Calculated properties

r2SCAN meta-GGA run on HgMgTe2 (R3m) finished: density ρ = 5.757 g/cm3, ⟨d_NN⟩ = 2.813 Å, a = 4.624 Å, cell parameter along the c axis = 22.44 Å, average distance from the Mg site to its 4 nearest neighbors = 2.803 Å
DFT (PBEsol) run on CrSi (No. 198), biaxial ε_∥ = +3%, (001) plane finished: density ρ = 5.403 g/cm3, ⟨d_NN⟩ = 2.319 Å, shortest bond length from Cr to its first coordination sphere = 2.319 Å, largest Cr–ligand distance in the first coordination shell = 2.880 Å, strain perpendicular to the (001) plane = -1.837 %; vs lab value: unstrained CrSi (B20, P213): density = 5.38 g/cm³
DFT (PBE) run on rock-salt ZnTe (Fm-3m) finished: density ρ = 6.670 g/cm3, ⟨d_NN⟩ = 2.885 Å, a = 5.771 Å, shortest distance between zinc and a neighbouring atom = 2.885 Å; vs lab value: ZnTe (zinc blende, F-43m): density = 5.54 g/cm³
r2SCAN meta-GGA run on Sc3InZn2O8 (No. 166) finished: density ρ = 4.955 g/cm3, ⟨d_NN⟩ = 2.055 Å, a = 6.230 Å, cell parameter along the c axis = 15.21 Å, average distance from the Sc site to its 6 nearest neighbors = 2.121 Å